Task: estimate the PET-OMAD-S (machine-learned potential) result for ordered Sn0.125Si0.875 (space group Amm2).
Answer: shear modulus (Hill average) 41.40 GPa, Young's modulus (Hill average) 105.7 GPa, Poisson's ratio (Hill average) 0.277, Vickers hardness (empirical estimate) 6.252 GPa, longitudinal speed of sound in a polycrystal 6.649 km/s and transverse speed of sound in a polycrystal 3.696 km/s

Task: estimate the DFT (PBEsol) result for Hg6SSe4Te (space group P3m1).
Answer: shear modulus (Hill average) 13.70 GPa, Young's modulus (Hill average) 37.66 GPa, elastic constant C11 68.88 GPa, elastic constant C12 43.85 GPa, elastic constant C13 35.56 GPa and elastic constant C33 81.74 GPa

Q: What does DFT (PBEsol) give for AlNO4 (space group I-4)?
A: The shear modulus (Hill average) is 27.13 GPa, the Young's modulus (Hill average) is 69.14 GPa, the elastic constant C11 is 100.4 GPa, the elastic constant C12 is 10.80 GPa and the elastic constant C13 is 42.96 GPa.

Task: estimate the HSE06 hybrid DFT result for HfZrRuZn (space group I4/mmm).
Answer: shear modulus (Hill average) 81.14 GPa, Young's modulus (Hill average) 206.7 GPa, elastic constant C11 281.9 GPa, elastic constant C12 96.81 GPa, elastic constant C13 105.0 GPa and elastic constant C33 204.3 GPa

Task: estimate the PET-MAD-S 1.6 (machine-learned potential) result for ordered BeTe0.5Se0.5 (space group Cmmm).
Answer: shear modulus (Hill average) 33.21 GPa, Young's modulus (Hill average) 83.94 GPa, highest zone-centre vibration of the computed cell 536.0 cm⁻¹, energy of mixing from BeSe and BeTe in the P42/mnm structure 20.97 meV/atom, Poisson's ratio (Hill average) 0.264 and longitudinal speed of sound in a polycrystal 4.802 km/s

Q: What does PET-MAD-S 1.6 (machine-learned potential) give for Au5In (space group R32)?
A: The shear modulus (Hill average) is 18.66 GPa, the Young's modulus (Hill average) is 52.84 GPa, the elastic constant C11 is 130.3 GPa, the elastic constant C12 is 96.66 GPa, the elastic constant C13 is 89.29 GPa and the elastic constant C33 is 129.1 GPa.

Task: estimate the Stillinger-Weber (force field) result for Zn3CdSSe2Te (space group Pm).
Answer: shear modulus (Hill average) 33.41 GPa, Young's modulus (Hill average) 86.82 GPa, highest zone-centre vibration of the computed cell 408.8 cm⁻¹, energy of mixing from Cd4SSe2Te and Zn4SSe2Te in the Amm2 structure 14.80 meV/atom, Poisson's ratio (Hill average) 0.299 and longitudinal speed of sound in a polycrystal 4.705 km/s

Task: estimate the DFT (PBEsol) result for Mg2Cd2Se3S (space group P1).
Answer: shear modulus (Hill average) 14.95 GPa, Young's modulus (Hill average) 40.66 GPa, highest zone-centre vibration of the computed cell 340.3 cm⁻¹, energy of mixing from MgCdS2 and MgCdSe2 in the P1 structure 2.710 meV/atom, Poisson's ratio (Hill average) 0.360 and longitudinal speed of sound in a polycrystal 3.933 km/s

Q: What does PET-OMAD-S (machine-learned potential) give for Mg6IrCu2 (space group P-3m1)?
A: The shear modulus (Hill average) is 18.22 GPa, the Young's modulus (Hill average) is 49.77 GPa, the elastic constant C11 is 124.8 GPa, the elastic constant C12 is 48.10 GPa, the elastic constant C13 is 23.18 GPa and the elastic constant C33 is 120.3 GPa.

Task: estimate the PET-OMAD-S (machine-learned potential) result for Ca2SnTe3 (space group Immm).
Answer: shear modulus (Hill average) 24.59 GPa, Young's modulus (Hill average) 61.00 GPa, Poisson's ratio (Hill average) 0.240, longitudinal speed of sound in a polycrystal 3.743 km/s, transverse speed of sound in a polycrystal 2.189 km/s and elastic Debye temperature 229.2 K

Q: What does MACE-MPA-0 (machine-learned potential) give for ordered Sr2Sb0.25As0.75 (space group Amm2)?
A: The shear modulus (Hill average) is 18.18 GPa, the Young's modulus (Hill average) is 45.22 GPa, the highest zone-centre vibration of the computed cell is 139.7 cm⁻¹, the energy of mixing from Sr2Sb and Sr2As in the I4/mmm structure is 7.340 meV/atom, the Poisson's ratio (Hill average) is 0.243 and the longitudinal speed of sound in a polycrystal is 3.575 km/s.

Q: What does PET-OMAD-S (machine-learned potential) give for YAgSeS (space group Cm)?
A: The shear modulus (Hill average) is 19.85 GPa, the Young's modulus (Hill average) is 52.31 GPa, the highest zone-centre vibration of the computed cell is 275.7 cm⁻¹, the energy of mixing from YAgS2 and YAgSe2 in the C2/m structure is 8.199 meV/atom, the Poisson's ratio (Hill average) is 0.318 and the longitudinal speed of sound in a polycrystal is 3.705 km/s.

Q: What does SevenNet-0 (machine-learned potential) give for CsInBr3 (space group Imm2)?
A: The shear modulus (Hill average) is 1.93 GPa, the Young's modulus (Hill average) is 5.04 GPa, the Poisson's ratio (Hill average) is 0.305, the longitudinal speed of sound in a polycrystal is 1.436 km/s, the transverse speed of sound in a polycrystal is 0.760 km/s and the elastic Debye temperature is 69.38 K.

Task: estimate the SevenNet-0 (machine-learned potential) result for Hf2Rh2AsP (space group P-4m2).
Answer: shear modulus (Hill average) 13.28 GPa, Young's modulus (Hill average) 38.74 GPa, elastic constant C11 173.9 GPa, elastic constant C12 138.4 GPa, elastic constant C13 146.4 GPa and elastic constant C33 184.1 GPa

Q: What does PET-MAD-S 1.6+D3(BJ) (machine-learned potential) give for tristrontium aluminate (space group I4/mmm)?
A: The shear modulus (Hill average) is 78.01 GPa, the Young's modulus (Hill average) is 195.2 GPa, the elastic constant C11 is 208.3 GPa, the elastic constant C12 is 139.2 GPa, the elastic constant C13 is 61.32 GPa and the elastic constant C33 is 239.4 GPa.

Q: What does MACE-MPA-0 (machine-learned potential) give for SrNi3ZnAl (space group P2/m)?
A: The shear modulus (Hill average) is 41.40 GPa, the Young's modulus (Hill average) is 106.3 GPa, the Poisson's ratio (Hill average) is 0.283, the longitudinal speed of sound in a polycrystal is 4.734 km/s, the transverse speed of sound in a polycrystal is 2.602 km/s and the elastic Debye temperature is 341.9 K.